DFT results

Task: estimate the DFT (r2SCAN) result for tetragonal Li2EuGeSe4 in I-42m.
Answer: formation energy per atom -1.28 eV per atom

Q: What does r2SCAN+rVV10 give for Pb4SnTeS4 in R3m?
A: The formation energy per atom is -0.58 eV per atom.

Task: estimate the r2SCAN+U result for tetragonal Ge2VO6 in P4_2/mnm.
Answer: formation energy per atom -2.10 eV per atom

Task: estimate the optB86b-vdW result for monoclinic Ra2Al in C2/m.
Answer: formation energy per atom -0.03 eV per atom

Q: What does DFT (r2SCAN) give for ε-Fe5Al8?
A: The formation energy per atom is -0.21 eV per atom.

Task: estimate the DFT (r2SCAN) result for Suzuki-type Li6MgBr8 in Fm-3m.
Answer: formation energy per atom -1.73 eV per atom

Q: What does optB86b-vdW give for monoclinic ZnSb2F8 in C2/m?
A: The formation energy per atom is -2.38 eV per atom.

As measured, Ca3Al2O6 (Pa-3) has a formation enthalpy of -861 kcal/mol, or -3.39 eV/atom (298 K).
Task: estimate the DFT (r2SCAN) result for triclinic Ca3Al2O6 in P1.
Answer: formation energy per atom -3.18 eV per atom

Task: estimate the DFT (r2SCAN) result for hexagonal ReRu in P-6m2.
Answer: formation energy per atom -0.08 eV per atom

Task: estimate the HSE06+D3 result for rhombohedral ordered Hg0.2Cd0.8Se in R3m.
Answer: formation energy per atom -0.61 eV per atom

Q: What does r2SCAN+rVV10 give for La3Sb2Te in Immm?
A: The formation energy per atom is -1.67 eV per atom.

Task: estimate the r2SCAN+rVV10 result for tetragonal AgCuInGaTe4 in I-4.
Answer: formation energy per atom -0.32 eV per atom

Task: estimate the DFT (r2SCAN) result for orthorhombic Cs2AgCd in Cmcm.
Answer: formation energy per atom 0.03 eV per atom

Task: estimate the DFT (r2SCAN) result for orthorhombic La2SiN3 in Cmce.
Answer: formation energy per atom -1.51 eV per atom

Q: What does r2SCAN+U give for monoclinic CaV2(AsO4)2F2 in C2?
A: The formation energy per atom is -2.37 eV per atom.

Q: What does DFT (r2SCAN) give for monoclinic ScIrO4 in P2/c?
A: The formation energy per atom is -2.01 eV per atom.

Task: estimate the DFT (r2SCAN) result for TmMn6Ge6 in P6/mmm.
Answer: formation energy per atom -0.30 eV per atom

Task: estimate the rev-vdW-DF2 result for Mg2In2SeS4 in P-3m1.
Answer: formation energy per atom -0.96 eV per atom

Task: estimate the DFT (r2SCAN) result for tetragonal Fe3Co4Al in P4/mmm.
Answer: formation energy per atom -0.31 eV per atom

Q: What does r2SCAN+rVV10 give for tetragonal ordered Cd0.75Zn0.25Te in I-42m?
A: The formation energy per atom is -0.52 eV per atom.

Experimentally, TiO(SO4) (phase not stated) has a formation enthalpy of -1637 kJ/mol, or -2.4238 eV/atom (298 K).
Task: estimate the r2SCAN+rVV10 result for TiO(SO4) in Pnma.
Answer: formation energy per atom -2.25 eV per atom

Task: estimate the r2SCAN+U result for monoclinic Cu2Nb2O7 in C2/c.
Answer: formation energy per atom -2.12 eV per atom

Q: What does hybrid DFT (HSE06) give for tetragonal Ag2BeSiTe4 in I-42m?
A: The formation energy per atom is -0.20 eV per atom.

Task: estimate the r2SCAN+U result for orthorhombic MgRh2Ge2O8 in Imm2.
Answer: formation energy per atom -1.72 eV per atom

Q: What does r2SCAN0 give for double perovskite Ba2ErNbO6?
A: The formation energy per atom is -3.47 eV per atom.

Q: What does DFT (PBEsol) give for tetragonal PbPd2O4 in I4_1/a?
A: The formation energy per atom is -0.76 eV per atom.

Task: estimate the DFT (r2SCAN) result for Cu2MgSiS4 in Pmn21.
Answer: formation energy per atom -0.85 eV per atom

Task: estimate the DFT (r2SCAN) result for orthorhombic Y4PtTe in Pnma.
Answer: formation energy per atom -1.00 eV per atom

Q: What does r2SCAN+rVV10 give for Cd3SbCl3 in Pm?
A: The formation energy per atom is -0.85 eV per atom.

Q: What does r2SCAN+U+rVV10 give for trigonal ZrVCl6 in P-31c?
A: The formation energy per atom is -1.92 eV per atom.

Q: What does DFT (LDA) give for orthorhombic NaBa3Ti5Ta3O21 in Cmc2_1?
A: The formation energy per atom is -3.33 eV per atom.

Q: What does r2SCAN+rVV10 give for tetragonal CdIn2GeN4 in I-42m?
A: The formation energy per atom is -0.14 eV per atom.